Simulation summary

Within DFT-r2SCAN, the (0001) facet of TiScSbO6 (P-31c, trigonal) (terminated by half a plane of Sc, with 3 O beneath) is found to have a tensile surface stress averaged over directions of -5.8 N/m. Within r2SCAN with HSE06 band edges, Cl on O's site in Bi2GeO5 (Cmc21) (site 8b at 0.1 0.17 0.41, in the growth that favours it most) is found to have a formation energy with Fermi level at valence band top (charge +1) of -0.10 eV and a formation energy with Fermi level at valence band top (charge -1) of 5.17 eV. The (10-11) facet of Pd5Mn (P-62m, hexagonal) (terminated by half a plane of Mn, with Pd beneath) was studied in DFT-r2SCAN, where its tensile surface stress averaged over directions equals 1.4 N/m. Within DFT-r2SCAN, the (100) facet of ordered ZnSe0.875S0.125 (F-43m, cubic) (terminated by half a plane of Zn, with Se3S beneath, from the bulk band edges) is found to have an electron affinity of 3.72 eV. Within DD-RSH-CAM, a substitutional P impurity at the S site in Th2S5 (Pbcn, orthorhombic) (on the 8d position, fractional coordinates 0.1, 0.4, 0.15) is found to have a transition level above valence band (0/-1) of 0.60 eV and a transition level below conduction band (0/-1) of 2.21 eV. C28H22Cd3O20P4 (P-1) was studied in r2SCAN+rVV10, where its layer electron affinity equals 2.52 eV, its layer thickness between outermost nuclei equals 18.86 Å, its layer spacing in the crystal equals 18.37 Å and its shortest contact between layers equals 1.55 Å. Within DFT-r2SCAN, the (010) facet of Al2InP3 (Cc, monoclinic) (InAlP-terminated, with P beneath) is found to have a surface energy of 0.89 J/m². Within r2SCAN+rVV10 with HSE06 band edges, a substitutional La impurity at the Ca site in Sn2CaF6 (P-1, triclinic) (optimal growth conditions for forming the defect) is found to have a formation energy with Fermi level at valence band top (charge +1) of -1.65 eV, a formation energy with Fermi level at valence band top (charge 0) of 1.61 eV and a formation energy with Fermi level at valence band top (charge -1) of 5.61 eV. The (100) facet of KBrO4 (Pnma, orthorhombic) (terminated by O (out of 3 O), with Br, 2 O (out of 3 O), K, O, O, K and 3 O beneath, from the bulk band edges) was studied in DFT-HSE06, where its ionization potential equals 9.89 eV. Within DFT-HSE06, a Sr vacancy defect in SrSiN2 (P2_1/c, monoclinic) is found to have a transition level above valence band (-1/-2) of 0.47 eV and a transition level below conduction band (-1/-2) of 3.60 eV. Within DFT-r2SCAN, the (010) facet of NaGe3P3 (Pmc2_1, orthorhombic) (NaP-terminated, with Ge beneath) is found to have a surface energy of 0.31 J/m². Within DFT-HSE06, Li on Cd's site in MgCdTe2 (Cm) (site 2a at 0.5 0 0.5) (remark: further charges may be stable) is found to have a transition level above valence band (+1/-1) of 0.17 eV and a transition level below conduction band (+1/-1) of 2.22 eV.